Simulation summary

Task: estimate the DFT (r2SCAN) result for V2Ru3Te (space group I4/mmm).
Answer: energy of formation -0.30 eV per atom

Task: estimate the DFT (r2SCAN) result for Ti4PdZnGa10 (space group P4/mmm).
Answer: energy of formation -0.46 eV per atom

Task: estimate the DFT (r2SCAN) result for TbCrSi (space group P-62m).
Answer: energy of formation -0.56 eV per atom

Task: estimate the DFT (r2SCAN) result for Ca₂NiCoN₂ (calcium nickel cobalt nitride) (space group P4₂/mnm, #136).
Answer: energy of formation -0.73 eV per atom

Q: What does DFT (r2SCAN) give for ReOs3Ir3 (space group R3m)?
A: The energy of formation is -0.06 eV per atom.

Q: What does hybrid DFT (HSE06) give for Rb16B8O21 (space group P1)?
A: The energy of formation is -1.99 eV per atom.

Task: estimate the DFT (r2SCAN) result for CsHfON (space group I2₁2₁2₁, #24).
Answer: energy of formation -2.03 eV per atom

Task: estimate the DFT (PBEsol) result for NaNiV₃O₉ (sodium nickel vanadium oxide) (space group Ama2, #40).
Answer: energy of formation -2.08 eV per atom

Q: What does DFT (r2SCAN) give for WSiP3 (space group P-3m1)?
A: The energy of formation is -0.33 eV per atom.

Task: estimate the r2SCAN+rVV10 result for Mg₃Te₂Se (space group Cc, #9).
Answer: energy of formation -1.16 eV per atom

Task: estimate the DFT (r2SCAN) result for Hf₂TiO₆ (hafnium titanium oxide) (space group P4₂/mnm, #136).
Answer: energy of formation -3.59 eV per atom

Task: estimate the DFT (r2SCAN) result for CaZrO₃ (calcium zirconium oxide) (space group R-3, #148).
Answer: energy of formation -3.58 eV per atom
When CaZrO3 (perovskite, Pnma) is measured, the formation enthalpy is -1766.9 kJ/mol, or -3.6625 eV/atom (298.15 K).

Task: estimate the r2SCAN+rVV10 result for the Th-Ni compound ThNi₃ (space group Cmcm, #63).
Answer: energy of formation -0.28 eV per atom

Task: estimate the DFT (r2SCAN) result for the Mg-Ni compound Mg₃Ni₂ (space group P4/mbm, #127).
Answer: energy of formation -0.04 eV per atom

Task: estimate the r2SCAN+rVV10 result for LiMg₂AlTe₄ (lithium magnesium aluminum telluride) (space group I-42m, #121).
Answer: energy of formation -0.92 eV per atom

Q: What does r2SCAN+U give for CsNiO₂ (cesium nickel oxide) (space group I-42d, #122)?
A: The energy of formation is -1.16 eV per atom.